Calculated properties

yttrium heptatantalate (space group P-6c2) was studied in r2SCAN meta-GGA, where its ion-clamped dielectric constant (r²SCAN) equals 5.06.
Within r2SCAN meta-GGA, NbO5As (space group Cc) is found to have an ion-clamped dielectric constant (r²SCAN) of 3.85.
SrWN3 (strontium tungsten nitride) (space group P1) was studied in r2SCAN meta-GGA, where its ion-clamped dielectric constant (r²SCAN) equals 7.23.
Within r2SCAN meta-GGA, InGa3O6 (indium gallium oxide) (space group Cm) is found to have an ion-clamped dielectric constant (r²SCAN) of 3.88.